Simulation summary

Task: estimate the collision-limit rate theory on PW6B95-D3(BJ)//ωB97X-D3(BJ) result for the gas-phase conversion of YCl₃ to Y(CH₃O)Cl₂ via protonolysis by CH₃OH with release of HCl (remark: the same calculation in ωB97M-V missed its lab check on rates; no saddle was found, and the real rate may be far lower; the pair may be trapped as a complex).
Answer: log10 of an upper limit on the rate constant (cm³ molecule⁻¹ s⁻¹) at 100 °C in the high-pressure limit -13.7, log10 of an upper limit on the rate constant (cm³ molecule⁻¹ s⁻¹) at 200 °C in the high-pressure limit -12.8, log10 of an upper limit on the rate constant (cm³ molecule⁻¹ s⁻¹) at 300 °C in the high-pressure limit -12.2 and log10 of an upper limit on the rate constant (cm³ molecule⁻¹ s⁻¹) at 400 °C in the high-pressure limit -11.7

Q: What does collision theory for hard spheres 5 Å across give for the gas-phase oxidative addition Rh(C₂H₄)(acac) + HBr → RhH(C₂H₄)(acac)Br (acac: acetylacetonate) (remark: not checked against measurements; no saddle was found, and the real rate may be far lower; may be far slower at low pressure)?
A: The log10 of an upper limit on the rate constant (cm³ molecule⁻¹ s⁻¹) at 100 °C in the high-pressure limit is -9.5, the log10 of an upper limit on the rate constant (cm³ molecule⁻¹ s⁻¹) at 200 °C in the high-pressure limit is -9.5, the log10 of an upper limit on the rate constant (cm³ molecule⁻¹ s⁻¹) at 300 °C in the high-pressure limit is -9.5 and the log10 of an upper limit on the rate constant (cm³ molecule⁻¹ s⁻¹) at 400 °C in the high-pressure limit is -9.4.

Q: What does collision-limit rate theory on ωB97M-V//ωB97X-D3(BJ) give for the gas-phase conversion of TaH₃Br₂ to TaH₄Br via protonolysis by H₂ with release of HBr (remark: this method missed its lab check on rates; no saddle was found, and the real rate may be far lower)?
A: The log10 of an upper limit on the rate constant (cm³ molecule⁻¹ s⁻¹) at 100 °C in the high-pressure limit is -34.1, the log10 of an upper limit on the rate constant (cm³ molecule⁻¹ s⁻¹) at 200 °C in the high-pressure limit is -28.5, the log10 of an upper limit on the rate constant (cm³ molecule⁻¹ s⁻¹) at 300 °C in the high-pressure limit is -24.9 and the log10 of an upper limit on the rate constant (cm³ molecule⁻¹ s⁻¹) at 400 °C in the high-pressure limit is -22.3.

Q: What does collision-limit rate theory on r2SCAN-D4//ωB97X-D3(BJ) give for the gas-phase conversion of TiH₂F₂ to TiH₃F via protonolysis by H₂ with release of HF (remark: the same calculation in ωB97M-V missed its lab check on rates; no saddle was found, and the real rate may be far lower)?
A: The log10 of an upper limit on the rate constant (cm³ molecule⁻¹ s⁻¹) at 100 °C in the high-pressure limit is -41.7, the log10 of an upper limit on the rate constant (cm³ molecule⁻¹ s⁻¹) at 200 °C in the high-pressure limit is -34.6, the log10 of an upper limit on the rate constant (cm³ molecule⁻¹ s⁻¹) at 300 °C in the high-pressure limit is -30.0 and the log10 of an upper limit on the rate constant (cm³ molecule⁻¹ s⁻¹) at 400 °C in the high-pressure limit is -26.8.

Task: estimate the collision-limit rate theory on PBE0-D3(BJ)//ωB97X-D3(BJ) result for gas-phase protolytic ligand exchange between IrCl(CO)₃ and (CH₃)₃CNH₂ forming Ir((CH₃)₃CNH)(CO)₃ and HCl (remark: the same calculation in ωB97M-V missed its lab check on rates; no saddle was found, and the real rate may be far lower).
Answer: log10 of an upper limit on the rate constant (cm³ molecule⁻¹ s⁻¹) at 100 °C in the high-pressure limit -23.7, log10 of an upper limit on the rate constant (cm³ molecule⁻¹ s⁻¹) at 200 °C in the high-pressure limit -21.0, log10 of an upper limit on the rate constant (cm³ molecule⁻¹ s⁻¹) at 300 °C in the high-pressure limit -19.3 and log10 of an upper limit on the rate constant (cm³ molecule⁻¹ s⁻¹) at 400 °C in the high-pressure limit -18.0

Task: estimate the collision-limit rate theory on CCSD(T)//ωB97X-D3(BJ) result for the gas-phase conversion of Zr(NH₂)₂F₂ to Zr(NH₂)₃F via protonolysis by NH₃ with release of HF (remark: the same calculation in ωB97M-V missed its lab check on rates; no saddle was found, and the real rate may be far lower).
Answer: log10 of an upper limit on the rate constant (cm³ molecule⁻¹ s⁻¹) at 100 °C in the high-pressure limit -25.2, log10 of an upper limit on the rate constant (cm³ molecule⁻¹ s⁻¹) at 200 °C in the high-pressure limit -21.8, log10 of an upper limit on the rate constant (cm³ molecule⁻¹ s⁻¹) at 300 °C in the high-pressure limit -19.6 and log10 of an upper limit on the rate constant (cm³ molecule⁻¹ s⁻¹) at 400 °C in the high-pressure limit -18.0